formula & symmetry & method & remark & mixing enthalpy with respect to Pmm2 In$_3$GaAs$_2$Sb$_2$ and Pmm2 In$_3$GaAs$_2$P$_2$ [meV atom⁻¹] \\
\hline
In6Ga2As4Sb3P & Fmm2 & HSE06 & doubtful: it includes the strain energy of another functional's geometry & 3.672 \\
As$_2$GaIn$_3$PSb & C2, No. 5 & r2SCAN & - & 7.718 \\